{"compound": "trigonal K2HfP2O8", "space_group": "P-3", "method": "r²SCAN", "distance between the nearest phosphorus and oxygen atoms [Å]": 1.51, "distance between the nearest hafnium and oxygen atoms [Å]": 2.07, "distance between the nearest potassium and oxygen atoms [Å]": 2.62}
{"compound": "cubic NiSrBa3", "space_group": "Pm-3m", "method": "r²SCAN", "distance between the nearest barium and nickel atoms [Å]": 3.15, "distance between the nearest barium and strontium atoms [Å]": 4.45}
{"compound": "FeGa2Cl8", "space_group": "C2/c", "method": "r2SCAN+U+rVV10", "distance between the nearest gallium and chlorine atoms [Å]": 2.13, "distance between the nearest iron and chlorine atoms [Å]": 2.50}
{"compound": "monoclinic Ir3Te2Se4", "space_group": "C2/m", "method": "r²SCAN", "distance between the nearest iridium and selenium atoms [Å]": 2.45, "distance between the nearest iridium and tellurium atoms [Å]": 2.62}
{"compound": "cubic RhV6Si", "space_group": "Pm-3", "method": "r²SCAN", "shortest V–V distance [Å]": 2.34, "distance between the nearest vanadium and silicon atoms [Å]": 2.63, "distance between the nearest vanadium and rhodium atoms [Å]": 2.64}
{"compound": "tetragonal Pb3Mg5Rb2", "space_group": "I4/mmm", "method": "r²SCAN", "distance between the nearest magnesium and lead atoms [Å]": 2.95, "shortest Mg–Mg distance [Å]": 3.13, "distance between the nearest rubidium and lead atoms [Å]": 3.87}
{"compound": "Hf6C3O2N", "space_group": "C2/m", "method": "r²SCAN", "distance between the nearest hafnium and carbon atoms [Å]": 2.22, "distance between the nearest hafnium and nitrogen atoms [Å]": 2.29, "distance between the nearest hafnium and oxygen atoms [Å]": 2.36}
{"compound": "RbV3F9", "space_group": "P6/mmm", "method": "r2SCAN+U", "distance between the nearest vanadium and fluorine atoms [Å]": 1.95, "distance between the nearest rubidium and fluorine atoms [Å]": 3.27}
{"compound": "monoclinic CsGdN4H8", "space_group": "Cc", "method": "r²SCAN", "distance between the nearest nitrogen and hydrogen atoms [Å]": 1.02, "distance between the nearest gadolinium and nitrogen atoms [Å]": 2.38, "distance between the nearest cesium and nitrogen atoms [Å]": 3.23}
{"compound": "triclinic C14H19NO5", "space_group": "P-1", "method": "r2SCAN+rVV10", "distance between the nearest hydrogen and oxygen atoms [Å]": 0.97, "distance between the nearest carbon and hydrogen atoms [Å]": 1.09, "distance between the nearest carbon and oxygen atoms [Å]": 1.20, "shortest C–C distance [Å]": 1.21, "distance between the nearest carbon and nitrogen atoms [Å]": 1.39}
{"compound": "cubic GaIrRuSc", "space_group": "F-43m", "method": "r²SCAN", "distance between the nearest ruthenium and gallium atoms [Å]": 2.69, "distance between the nearest scandium and iridium atoms [Å]": 2.69, "distance between the nearest scandium and ruthenium atoms [Å]": 2.69}
{"compound": "orthorhombic CrMoZr", "space_group": "Imma", "method": "r²SCAN", "shortest Mo–Mo distance [Å]": 2.59, "shortest Cr–Cr distance [Å]": 2.61, "distance between the nearest zirconium and chromium atoms [Å]": 3.05}
{"compound": "monoclinic La5SrF17", "space_group": "Cm", "method": "r²SCAN", "distance between the nearest lanthanum and fluorine atoms [Å]": 2.37, "distance between the nearest strontium and fluorine atoms [Å]": 2.50}
{"compound": "tetragonal Zn3MnZr4", "space_group": "P4/mmm", "method": "r²SCAN", "distance between the nearest zirconium and zinc atoms [Å]": 2.87, "distance between the nearest zirconium and manganese atoms [Å]": 2.89}
{"compound": "C4H6CuO5", "space_group": "Pmn21", "method": "r2SCAN+rVV10", "distance between the nearest hydrogen and oxygen atoms [Å]": 0.97, "distance between the nearest hydrogen and carbon atoms [Å]": 1.09, "distance between the nearest carbon and oxygen atoms [Å]": 1.26, "distance between the nearest copper and oxygen atoms [Å]": 1.94}
{"compound": "rhombohedral W2InLaBa3O12", "space_group": "R3m", "method": "r²SCAN", "distance between the nearest tungsten and oxygen atoms [Å]": 1.85, "distance between the nearest indium and oxygen atoms [Å]": 2.13, "distance between the nearest lanthanum and oxygen atoms [Å]": 2.52, "distance between the nearest barium and oxygen atoms [Å]": 2.77}
{"compound": "orthorhombic RhSr4", "space_group": "Cmmm", "method": "r2SCAN+rVV10", "distance between the nearest strontium and rhodium atoms [Å]": 2.88}
{"compound": "monoclinic NiMg2Br6", "space_group": "C2/m", "method": "r2SCAN+U+rVV10", "distance between the nearest nickel and bromine atoms [Å]": 2.57, "distance between the nearest magnesium and bromine atoms [Å]": 2.65}
{"compound": "monoclinic Sc6Sb5Te", "space_group": "C2/m", "method": "r2SCAN+rVV10", "distance between the nearest scandium and antimony atoms [Å]": 2.88, "distance between the nearest scandium and tellurium atoms [Å]": 2.97}
{"compound": "cubic Fe4ZrSb", "space_group": "F-43m", "method": "r²SCAN", "shortest Fe–Fe distance [Å]": 2.49, "distance between the nearest iron and antimony atoms [Å]": 2.93, "distance between the nearest zirconium and iron atoms [Å]": 2.93}
{"compound": "Li3LuSb2", "space_group": "P-3m1", "method": "r²SCAN", "distance between the nearest lithium and antimony atoms [Å]": 2.70, "shortest Li–Li distance [Å]": 2.80, "distance between the nearest lutetium and antimony atoms [Å]": 3.12}
{"compound": "ScNi12", "space_group": "I4/mmm", "method": "r²SCAN", "shortest Ni–Ni distance [Å]": 2.30, "distance between the nearest scandium and nickel atoms [Å]": 2.85}
{"compound": "orthorhombic Ni3Te2", "space_group": "Ibam", "method": "r²SCAN", "distance between the nearest nickel and tellurium atoms [Å]": 2.50}
{"compound": "orthorhombic Cs3I2F", "space_group": "Cmcm", "method": "r2SCAN+rVV10", "distance between the nearest cesium and fluorine atoms [Å]": 2.78, "distance between the nearest cesium and iodine atoms [Å]": 3.85}